DFT results

Formula  Symmetry  System  Functional  Remark  Formation enthalpy [eV atom⁻¹]  lab value
Cd3HgSeS3  Pm  -  PBE  -  -0.53  -
Ca4SbAsSe  P3m1  -  PBE  doubtful: it includes the strain energy of another functional's geometry  -1.21  -
ordered Na0.125Li0.875F  Fm-3m  -  PBEsol  -  -2.94  -
Al2Ru4NbTi  R-3m  -  PBEsol  -  -0.70  -
SnHf3Se8  P-3m1  -  PBEsol  doubtful: it includes the strain energy of another functional's geometry  -1.04  -
GeSb2Se2Te2  R3m  sheet, 1 layer  PBE  doubtful: it includes the strain energy of another functional's geometry  -0.16  -
PdNiGeSi  Pmn21  -  PBEsol  doubtful: it includes the strain energy of another functional's geometry  -0.47  -
Hf2TaW2C5  C2/m  -  r2SCAN  -  -0.58  -
Nb2O5 (diniobium pentoxide)  Pmmn  -  r2SCAN  -  -2.88  Nb2O5 (phase not stated): formation enthalpy -463.2 kcal/mol (298 K)
CdLa2Si  Amm2  -  PBE+D3(BJ)  doubtful: it includes the strain energy of another functional's geometry  -0.45  -
WNbTe4  -  two-dimensional structure  LDA  -  -0.20  -
LiAg2In2  R-3m  -  PBE  -  -0.14  -
VInC2  P3m1  -  LDA  -  0.74  -
α-stannous sulfide  -  -  vdW-DF-cx  -  -0.64  formation enthalpy -100 kJ/mol (298 K)
Cd2SnF6  I4/mmm  -  SevenNet-l3i5 (machine-learned potential)  -  -2.24  -
MoReSe2S2  -  sheet  PBEsol  -  -0.54  -